First-principles data

Formula; Space group; Functional; Remark; CBM effective mass [mₑ]
InGa4SbP4; Cm; DFT (PBEsol); -; 0.07
Mg2Be2Se3S; Cm; AK13; -; 0.61
CdPb3Se2STe; Cm; LAK; -; 0.92
Bi4S4I3Cl; Cm; r2SCAN+D3(BJ); -; 0.61
Rb2SBr4; I4/mmm; hybrid DFT (HSE06); -; 0.70
Ga3InBNP4; Cm; DFT (r2SCAN); -; 0.38
InGaRbCsO4; P2/m; mTASK; -; 0.35
K4H2O2BrCl; Pm; PBEsol+D3(BJ); -; 0.42
NaLiTe (sodium lithium telluride); P4/nmm; DFT (PBEsol); doubtful; 0.20
BeCdHg2Te4; P-42m; DFT (r2SCAN); -; 0.07
GaAlBeTe3Se; P1; DFT (PBEsol); -; 0.35
Sc3AgAs2Se2; P-4m2; DFT (PBEsol); -; 1.33
CdAu2SiSeTe3; Cm; DFT (r2SCAN); -; 0.08
Ga3BP4; R3m; optB88-vdW; -; 0.22
Ca2SiO4; Pbam; DFT (r2SCAN); -; 0.53
SnPb3S3Se; R3m; hybrid DFT (HSE06); -; 0.15
Y3Se2SF3; R32; DFT (PBEsol); -; 0.29
NaLaOS; P4/nmm; BLYP; -; 0.54
NaLiCdO2 (sodium lithium cadmium oxide); C2/m; EV93; -; 0.37
Li4Rb2PSb; Pmm2; DFT (PBEsol); -; 0.24
Be3Zn3Se5Te; P3m1; TASK; -; 0.22
RuSbAs; Pmn21; MS1; -; 0.67
Ag2NaAsSe4; I-4; r2SCAN+D3(BJ); -; 0.15
Cs2CN2; C2/m; DFT (r2SCAN); -; 0.87
K4SiGeP4; I222; DFT (LDA); -; 0.91
Zr3GeO8; P-43m; DFT (PBEsol); -; 2.05
RbTaO3; Cmmm; DFT (PBEsol); -; 0.45
MnSrCs2I4Br2; I4/mmm; HSEsol; -; 0.41
AlSb2O4Br; P4/mmm; DFT (r2SCAN); -; 0.26
BeZn3SeTe3; R3m; DFT (r2SCAN); -; 0.19
HgCu2Br2I2; P1; HSE03+SOC; -; 0.27
NaCuSe; P63/mmc; DFT (r2SCAN); -; 0.09